Q: What does TASK give for MgGe2B12 (space group #74)?
A: The calculated smallest vertical gap minus fundamental gap at the TASK level is 0.32 eV.

Task: estimate the DFT (r2SCAN) result for Be7B3(110) surface (space group #229).
Answer: specific surface energy 0.9 J m-2

Q: What does DFT (r2SCAN) give for CoAl(BO3)2 (space group #14) (temperature: 300, grain: 20)?
A: The c-axis lattice thermal conductivity at 300 K from the Boltzmann transport equation with r2SCAN is 43.10 W m-1 K-1.

Q: What does PBE0, of the electrons alone, at long wavelengths give for AcZrNbO6 (space group #33)?
A: The double refraction is 0.084 and the refractive index (RI) is 2.093.